## Al$_{5}$PAs$_{3}$Sb (R3m)
PBE results
C$_{13}$: 32.45 GPa
C$_{33}$: 132.6 GPa
C$_{44}$: 33.32 GPa
Poisson's ratio (Voigt–Reuss–Hill average): 0.255
empirically predicted hardness H$_{V}$: 5.748 GPa
v$_{L}$ (polycrystal): 5.738 km s⁻¹

## Nb2Se3Te (P3m1), neutral Te-on-Se antisite (site 1 of 3), under +1% of biaxial strain in the (0001) plane, 24-atom cell, from the pure elements
LDA results
remark: doubtful: it includes the strain energy of another functional's geometry
E$_{f}$: 0.57 eV

## ZrTi$_{3}$GaAl$_{3}$ (Pm)
r2SCAN results
DOS near E$_{F}$ (about ±0.4 eV): 0.739 states/eV per atom
enthalpy of mixing ΔH$_{mix}$ from the Pmmm end members Ti$_{4}$GaAl$_{3}$ and Zr$_{4}$GaAl$_{3}$: 21.79 meV/atom

## In$_{2}$Ga$_{2}$AlAs$_{5}$ (R3m), (11$\bar{2}$0) surface plane, 8.3 Å thick film
LDA results
electron affinity (EA): 4.06 eV